DFT results

When the gas-phase proton-transfer reaction ReCl₅ + CH₃OH → Re(CH₃O)Cl₄ + HCl is calculated with PW6B95-D3(BJ)//ωB97X-D3(BJ) (remark: the same calculation in ωB97M-V missed its lab check on activation energies; strong spin-orbit coupling is left out), the ΔH‡(298 K) relative to separated reactants on the triplet surface is 2.7 kJ/mol.
We ran rev-vdW-DF2 on Rh(CH₂CHCH₂)(CO) adsorbed on Si-terminated MnP-structured RhSi(011) (b < a < c) precovered with 15.2 Si nm⁻² (1.58 nm² cell) (remark: this method missed its lab check on clean surfaces) and found that its formation energy w.r.t. Rh(s) + CH₄(g) + H₂O(g) + H₂(g) is 3.48 eV.
We ran rev-vdW-DF2 on the reaction Al(N(CH3)2)2(Me-amd)* → Al(N(CH3)2)2* + Me-amd* on Al-terminated NiAl(100) (Me-amd: N,N'-dimethylacetamidinate) (remark: this method missed its lab check; the barrier may be far too high, as the path may not begin at the reactant's lowest pose) and found that its forward barrier E_a,fwd, referenced to the adsorbed reactant is 0.69 eV and its transition-state energy referenced to the vapour-phase reactant is -3.34 eV.
When a Zn–H defect pair (Zn_Al–Hᵢ) in α-aluminum(III) oxide (net spin 0 μB at charge 0 and 1 μB at charge -1, in a metastable form at charge 0) is calculated with HISS (remark: one charge is never the lowest (negative U); one vibration describes it poorly; from an extrapolated curve; such values missed their lab check), the dimensionless Huang–Rhys coupling constant S for the defect relaxing in charge state -1 from its charge 0 geometry is 71.
When a Cd–Cd defect pair (CdGa–CdGa) in GaN (gallium mononitride) (charge -1, spin 1/2, about Cs symmetry, nucleus: Cd with 4 N at 2.15 to 2.19 Å, part of the defect, 2.19 Å from the atom with the most spin, the lower in isotropic coupling's size of 2 such) is calculated with r2SCAN on HSE06 geometries (remark: the isotropic part lacks core polarization), the isotropic part of the hyperfine interaction with cadmium-111 is 223 MHz and the anisotropic ¹¹¹Cd hyperfine coupling constant b (A∥ = a + 2b) is -21.2 MHz.
When an O vacancy with added F near the interface of Al2O3 on Al0.25Ga0.75N(0001) (1.1 Å into the amorphous Al2O3 from interface 2, the N face, (000-1), of Al0.25Ga0.75N against Al2O3) is calculated with hybrid DFT (HSE06) (remark: one site in one model; a nearby site is lower; a lower state of another sort isn't counted; a lower structure may be missing; not checked against measurements), the binding energy relative to an isolated F atom (positive if bound) with the Fermi level at the valence band maximum of Al₀.₂₅Ga₀.₇₅N is 5.14 eV.
We ran DFT (r2SCAN) on an O atom (bonded to 1 Ga and 2 Zn; 3.04 Å from the defect) at an O vacancy (charge +2; the missing O was bonded to 1 In and 2 Zn; nearest metals Zn at 1.9 Å, Zn at 2.2 Å, Zn at 2.6 Å, In at 3.0 Å and In at 3.4 Å) in amorphous oxide with a metal composition of In:Ga:Zn = 1:1:4 (remark: such values missed their lab check; a learned potential made the glass) and found that its ¹⁷O quadrupole coupling constant (C_Q) is 4.62 MHz and its electric-field-gradient (EFG) asymmetry η is 0.30.
When Sc migration by the vacancy mechanism in V2AlC [P63/mmc] (on Al's site, paired with a vacancy of Al) is calculated with RPBE on r2SCAN geometries (remark: not checked against measurements; an upper bound; activation energies built on it missed their lab check), the in-plane migration barrier, (001) plane is 0.83 eV and the E_saddle,max (solute hops) − E_min (solute–vacancy pair) is 0.70 eV.
When the band of the skeletal bend at CH bonded to two C and Ru (mixed with the bend of CH bonded to two C and Ru; skeletal bend at Ru bonded to two C and 9 Ru; the higher in wavenumber of 2 such; one mode per cell) at the reacting site before the step C5H5* + H* → CpH (earlier: CpH dissociates at a bond to H) on bare Ru(0001) (1.0 nm² cell) is calculated with r2SCAN+rVV10 (remark: such values missed their lab check in r2SCAN+rVV10), the vibrational frequency in the harmonic approximation is 781 cm-1.
When an O atom (bonded to 2 Ga; 3.26 Å from the defect) at an O vacancy holding two H (charge +2; as one H on metal and a hydroxyl; the missing O was bonded to 3 Ga; nearest metals Ga at 1.8 Å, Ga at 2.3 Å, Ga at 2.7 Å, Ga at 3.0 Å and Ga at 3.0 Å) in a-In-Ga-O (cation ratio In:Ga = 1:2) is calculated with DFT (r2SCAN) (remark: such values missed their lab check; a learned potential made the glass), the ¹⁷O quadrupole coupling constant (C_Q) is -6.82 MHz and the electric-field-gradient (EFG) asymmetry η is 0.46.
We ran r2SCAN on r2SCAN+rVV10 geometries on a Cl atom (bonded to Al; accepting 2 H bonds from N) of intact adsorbed AlMe2Cl on β-Si₃N₄ (101̄0) facet functionalized with NH₂ at 4.5/nm² and NH at 4.5/nm² (coverage 0.76 per nm²) and found that its ground-state partial charge on Cl from Bader analysis is -0.84 e, its Q_Bader of Cl (final state, incl. core-hole charge) is -0.01 e and its extra electrons in the adsorbate's Bader volumes with the core hole relative to the ground state (overestimate of charge transfer) is 0.10.
When an O vacancy with one H 2.1 Å away (charge 0; as H on metal; the missing O was bonded to 2 In and 1 Zn; the metals nearest to the vacant site are In at 2.1 Å, In at 2.1 Å, Zn at 2.4 Å, Zn at 3.6 Å and Zn at 3.6 Å) in a-InGaZnO₄ at a low density of 5.53 g/cm³ is calculated with HSE06 on r2SCAN geometries (remark: not checked against measurements; a learned potential made the glass; the structure isn't a minimum in HSE06; it may ionize in a larger cell; this form is never the stable one in HSE06), the square root of the second central moment of the full EPR spectrum due to In, Ga and H hyperfine interactions is 389.4 mT, the standard deviation σ of the entire In, Ga and H hyperfine pattern in ESR after removing the nucleus with the largest contribution is 149.4 mT and the participation ratio P of the spin distribution (~170-atom cell, whole cell = 1) is 0.043.
We ran LC-ωPBE-D3(BJ)/SMD//B3LYP-D4 on the aqueous cleavage of the In-P bond of In(OH)2(H2O)-PH2 (a cluster model of InP) by OH⁻ (3 further explicit waters, etchant at 1 mol/L, hydrolysis) (remark: this method missed its lab check; the change with temperature is unreliable; the metal has fewer neighbors than in many solids, so may react far more easily than its film; the metal may hold too few waters; ωB97M-V's barriers on metals are below measured ones) and found that its log10 of the Eyring rate constant per bond (s⁻¹) at 80 °C and 1 M etchant is -3.1.
When interstitial H in amorphous In-Ga-Zn oxide (In:Ga:Zn = 1:2:1) (171-atom sample no. 6) is calculated with r2SCAN + transition-state theory (remark: a learned potential made the glass; the activation energy is too high, to judge by measurements), the log₁₀(D / cm² s⁻¹) in charge state +1 at 100 °C is -13.8, the log₁₀(D / cm² s⁻¹) in charge state +1 at 200 °C is -11.3, the log₁₀(D / cm² s⁻¹) in charge state +1 at 300 °C is -9.7 and the log₁₀(D / cm² s⁻¹) in charge state +1 at 400 °C is -8.7.
We ran r2SCAN ΔSCF on r2SCAN+rVV10 geometries on a surface Zr atom (bonded to 6 O, and to As of the adsorbate; 1.6 Å below the adsorbate-free surface's top heavy atom) beside intact adsorbed AsH3 on hydroxylated (1̄11) surface of monoclinic ZrO₂ with 4.5 bridging OH groups per nm² (coverage 0.75 per nm²) (remark: its lab check passed, but had no case like this; its calibration, in a metal, may not carry over; less sure for a transition metal in a compound) and found that its binding energy E_b of the zirconium 3d5/2 level with respect to the vacuum level of the surface without adsorbates (calibrated to one measured line) is 185.84 eV.
When Ta on Ga's site in beta-Ga2O3 [C2/m] (on the Ga site with 6 O neighbours at a mean 2.00 Å, net spin 0 μB at charge +2 and 1 μB at charge +1) is calculated with DD-r2SCAN (remark: such values missed their lab check), the E_opt (vertical), electron photoionization to the conduction band from charge +1 is 2.23 eV.
When gallium-doped wurtzite Zn₀.₆₇Mg₀.₃₃O (4.17% of the cation sites) with 2.08% compensating cation vacancies (stress-free, one quasi-random Zn29Mg16Ga2O48 cell) is calculated with DFT (LDA) (remark: not checked against measurements), the √(C_33^D/ρ) is 6.67 km s⁻¹.
When an N atom (in C4H10N; bonded to 2 C, and to Ti of the surface) of the adsorbed product of the step Ta(NtBu)(NEt2)3 → Ta(NtBu)(NEt2)2* + NEt2* on bare TiN (100) substrate (coverage 0.86 per nm²) is calculated with RPBE ΔSCF on r2SCAN+rVV10 geometries (remark: not checked against measurements; the product may have lower forms; the hole is probably overscreened in this small cell), the core-level N 1s binding-energy shift (relative to N bonded to 2 C and Ta in gaseous Ta(NtBu)(NEt2)3, after adding the adsorbate-free surface's work function) is -2.30 eV.
We ran HISS on a Zr–vacancy defect pair (ZrSi–VSi) in alpha-quartz silicon(IV) oxide (net spin 1 μB at charge -1 and 0 μB at charge -2) (remark: the same atoms are lower as another defect; it has rearranged away from the named sites) and found that its configuration coordinate displacement ΔQ for the -1/-2 transition is 3.15 amu^½ Å and its maximum atomic displacement between charge states -1 and -2 is 0.24 Å.
We ran r2SCAN+rVV10 on r2SCAN geometries on one impact of a neutral 25 eV Xe atom on Si(100)-(2×1), with one Cl on each dimer atom (incident along the normal, aimed at a point 0.1 Å from the highest Si atom, on a line that passes 0.75 Å from Cl 1.9 Å above the top and 0.10 Å from Si at the top, slab at 0 K, at the moment of the greatest force on the projectile) (remark: not checked against measurements; one trajectory, not a mean) and found that its E_pot relative to the resting slab plus the isolated projectile is 6.25 eV.
We ran DFT (LDA) on polar Pca2₁ HfO₂ containing Lu on 6.25% of cation sites together with compensating O-site vacancies on 1.56% of O sites ((111) film at 0% biaxial strain, one quasi-random Hf30Lu2O63 cell, lowest unconstrained path found for polarization reversal in 32 formula units) (remark: not checked against measurements) and found that its barrier height for polarization switching is 46.6 meV per formula unit.
We ran r2SCAN+rVV10 on a Cl atom (bonded to Hf of the surface; accepting an H bond from O) of reacted SiMeCl3 (split into CH3Cl2Si (on Hf and O) and Cl (on Hf)) on hydroxylated monoclinic HfO₂(1̄11) surface (2.3 terminal OH/nm², 2.3 bridging OH/nm²) (coverage 0.76 per nm²) (remark: other products may be lower) and found that its d(Cl–Hf_surf) is 2.49 Å, its r(H···A) as hydrogen-bond acceptor from O–H is 2.29 Å and its height along the surface normal, measured from the adsorbate-free slab's topmost heavy atom is 0.9 Å.
We ran PBEsol on HSE06 geometries on Hg substituting for Ga (HgGa) in GaP (gallium monophosphide) (charge 0, spin 1/2, about Cs symmetry, nucleus: Ga with 4 P at 2.34 to 2.37 Å, 2.34 Å from the atom with the most spin, mean of 2 alike) (remark: probably depends on the cell's size; sensitive to the k-mesh; the isotropic part lacks core polarization) and found that its A_iso(⁶⁹Ga) is -16.0 MHz and its dipolar hyperfine coupling T(⁶⁹Ga) (A∥ = A_iso + 2T) is 1.81 MHz.
We ran hybrid DFT (HSE06) on a Sn–vacancy defect pair (SnIn–VIn) in c-diindium trioxide (on the In site with 6 O neighbours at a mean 2.18 Å and the In site with 6 O neighbours at a mean 2.19 Å, net spin 1 μB at charge +1 and 0 μB at charge 0) (remark: one charge is never the lowest (negative U); a lower electronic state was found; the host also self-traps holes; such energies were too low in their lab check) and found that its vertical optical emission energy, defect to valence band, charge 0 before capture is 0.48 eV.
When an excess Hf atom in non-crystalline Si₃N₄ (charge +4, Fermi level at mid-gap, mean over cells' lowest sites) is calculated with r2SCAN+rVV10 on r2SCAN geometries (remark: not checked against measurements; a learned potential made the glass; the guest binds to a flaw of the glass in some cells), the incorporation energy with respect to bulk Hf is 2.33 eV and the solution energy with a gas-phase Hf atom as reference is -4.35 eV.
We ran r2SCAN with semicore states on a Zn atom (bonded to 4 O at 1.91 to 2.08 Å) in a-Ga-Zn-O (cation ratio Ga:Zn = 1:5) (defect-free, quenched sample 3) (remark: such values missed their lab check; a learned potential made the glass) and found that its zinc-67 quadrupolar coupling C_Q is -21.8 MHz.
When an O atom (bonded to 1 In and 3 Zn; 3.61 Å from the defect) at interstitial H (charge -1; as a hydroxyl; nearest metals Zn at 2.4 Å, Zn at 2.4 Å, Zn at 2.7 Å, Zn at 2.7 Å and Zn at 3.0 Å) in amorphous In-Zn oxide (In:Zn = 1:5) is calculated with DFT (r2SCAN) (remark: not checked against measurements; a learned potential made the glass; it may ionize in a larger cell; metals trap two of the electrons, and in HSE06 such forms are almost never as stable as charge +1; includes a lasting rearrangement of the glass; without the cell's charged background, about 0.2 eV higher per unit of positive charge; with the core hole its sign may differ), the O 1s XPS binding energy shift (initial-state approximation) referenced to the mean of all O sites in the defect-free film is 0.33 eV and the O 1s BE shift (initial state only, same atom, defective minus pristine) is -0.13 eV.
We ran RPBE//r2SCAN+rVV10 on the reaction SiH2Cl2(g) → SiHCl2* + H* (dissociative adsorption) at the two atoms of one dimer (bare Si and bare Si) on 3C-SiC(001) (2×1), H-covered apart from the site (1.52 nm² cell) (remark: not checked against measurements) and found that its pre-reaction adsorption energy, negative when bound is 0.22 eV and its reaction energy relative to the separated reactants is -2.07 eV.
When an interstitial O2 molecule in amorphous In-Ga oxide (In:Ga = 1:5) (charge -2, as a peroxide ion, with O bonded to Ga at 2.01 Å, Ga at 2.09 Å, and O bonded to In at 2.29 Å, In at 2.39 Å) is calculated with DFT (r2SCAN) (remark: a learned potential made the glass), the oxygen–oxygen bond length is 1.484 Å, the ω_max of the defect (harmonic, host fixed) is 874 cm-1 and the average net Bader charge on that O is -0.70 e.
We ran RPBE on H diffusion along the Σ3 (112)[1-10] symmetric tilt grain boundary in bcc Mo (remark: the same calculation in r2SCAN missed its lab check) and found that its ΔE for moving the solute from its most stable bulk Mo site to the segregation site (negative = downhill) is -0.52 eV.
When the Lu-Au-In compound Lu₂Au₂In [P4/mbm] ((001) top surface, current along [100], single crystal with fully diffuse surfaces) is calculated with RPBE + a Boltzmann size-effect model (remark: not checked against measurements; its bulk resistivity comes from a calculation that missed its lab check; the phonons aren't converged; the lattice has imaginary phonons at 295 K in one or more functionals), the ρ_film (5 nm, 295 K) is 69.1 micro-ohm cm, the ρ_film (10 nm, 295 K) is 62.1 micro-ohm cm and the ρ_film (20 nm, 295 K) is 58.5 micro-ohm cm.
We ran ωB97M-V//ωB97X-D3(BJ) on the product complex (PC) for the ligand exchange HfCl₄(g) + In(CH₃)₃(g) → Hf(CH₃)Cl₃(g) + In(CH₃)₂Cl(g) (singlet) (remark: not checked against measurements) and found that its ΔH(298 K) relative to separated reactants is -73.8 kJ/mol.